First-principles data

* Sc7Hf2 (space group P-31m): PET-OMAD-S (machine-learned potential) bulk modulus 58 GPa
* CsNa2H2F (space group Immm, orthorhombic): PET-MAD-S 1.6 (machine-learned potential) (remark: doubtful: it relaxed to a cell whose proportions differ from the given one's by over 8%) bulk modulus 22 GPa
* SrWGaO5 (space group C2/c, monoclinic): PET-MAD-S 1.6 (machine-learned potential) bulk modulus 116 GPa
* SrMgZn2F8 (space group Cmmm): DFT-PBEsol bulk modulus 90 GPa
* AuCrTe2 (space group R-3m, rhombohedral): DFT-PBEsol bulk modulus 51 GPa
* Pd4Au3In2 (space group C2/m, monoclinic): DFT-r2SCAN bulk modulus 151 GPa
* HfVCo2Si2 (space group Pmn21): SevenNet-0 (machine-learned potential) bulk modulus 198 GPa
* Cd3Se2S (space group F222, orthorhombic): PET-OMat-S (machine-learned potential) bulk modulus 47 GPa
* Ti3NbAl6Pt6 (space group Pmm2, orthorhombic): PET-OMAD-S (machine-learned potential) bulk modulus 160 GPa
* Y6NiSiGe (space group P-6, hexagonal): DFT-r2SCAN bulk modulus 64 GPa
* Ta7VCr2Rh2 (space group Cm, monoclinic): DFT-PBEsol bulk modulus 235 GPa
* Ti5In (space group P-62m, hexagonal): MACE-MPA-0 (machine-learned potential) bulk modulus 111 GPa